1. ScMnRhSi<sub>2</sub> in #119: DFT (r2SCAN) average Bader volume per Sc atom 11.4 Å³, average Bader volume per Mn atom 11.9 Å³, average Bader volume per Rh atom 19.8 Å³, average Bader volume per Si atom 16.9 Å³
2. Cs<sub>2</sub>VI<sub>5</sub> in #42: hybrid DFT (HSE06) size of the largest magnetic moment inside any vanadium atomic sphere 1.94 μ_B
3. BaPd2As2 in P4/nmm: DFT (r2SCAN) CIELAB lightness L* 73, CIELAB a* 4, b* 30, chroma in the CIE L*a*b* colour space 30
4. Ba2Pt6BAs in R-3m: DFT (r2SCAN) average QTAIM charge of Ba 1.34 e, average QTAIM charge of Pt -0.49 e, average QTAIM charge of B 0.21 e, average QTAIM charge of As 0.05 e
5. KPd2Bi2 in C2/m: r2SCAN+rVV10 plasma frequency 3.91 eV, root-mean-square Fermi velocity 5.64 ×10⁵ m/s, λ × ρ<sub>0</sub> 18.8 ×10⁻¹⁶ Ω m², plasma frequency along the direction where it is lowest 3.19 eV, largest principal plasma frequency 4.62 eV, ρλ along the most favorable axis 13.6 ×10⁻¹⁶ Ω m²
6. AlB<sub>12</sub>C<sub>2</sub> in #8: DFT (r2SCAN) E<sub>f</sub> -0.1 eV atom⁻¹
7. CaCu5In2 in Immm: DFT (r2SCAN) interband ε<sub>2</sub> at 0.5 eV 91, interband ε<sub>2</sub> at 0.75 eV 68, interband ε<sub>2</sub> at 1 eV 50, interband ε<sub>2</sub> at 1.25 eV 26, interband ε<sub>2</sub> at 1.5 eV 16, interband ε<sub>2</sub> at 2 eV 9.6
8. CuGaCOCl<sub>4</sub> in #2: r2SCAN+rVV10 elastic constant C<sub>45</sub> 0.1 GPa, elastic constant C<sub>46</sub> 0.8 GPa, elastic constant C<sub>56</sub> -1.9 GPa
9. Sr<sub>3</sub>Ir<sub>4</sub>Zn<sub>2</sub> in #12: DFT (r2SCAN) average Bader volume per Sr atom 20.0 Å³, average Bader volume per Ir atom 26.7 Å³, average Bader volume per Zn atom 18.9 Å³
10. Ni<sub>5</sub>InAs in #123: DFT (r2SCAN) (remark: metallic, and in good metals electrons carry most of the heat) bulk/shear modulus ratio 2.48, longitudinal speed of sound 5.48 km/s, S-wave velocity V<sub>S</sub> 2.80 km/s, mean sound velocity v<sub>m</sub> 3.14 km/s, Debye temperature θ<sub>D</sub> 400 K, κ<sub>ph</sub>,min 1.1 W/m·K
11. Cs2NbCl6 in Fm-3m: r2SCAN+rVV10 principal component of the electric field gradient at the cesium site -1.21 ×10²¹ V/m², EFG asymmetry (Cs) 0.00, abs(C<sub>Q</sub>) for Cs 0.101 MHz, highest NQR transition frequency for Cs 0.022 MHz, principal component of the electric field gradient at the niobium site -14.6 ×10²¹ V/m², EFG asymmetry (Nb) 0.00
12. ScNb<sub>2</sub>Ge<sub>2</sub> in #127: DFT (r2SCAN) abs(C<sub>Q</sub>) for Nb 7.14 MHz, highest NQR transition frequency for Nb 1.19 MHz, principal component of the electric field gradient at the germanium site 5.57 ×10²¹ V/m², EFG asymmetry (Ge) 0.26, abs(C<sub>Q</sub>) for Ge 26.4 MHz, highest NQR transition frequency for Ge 4.37 MHz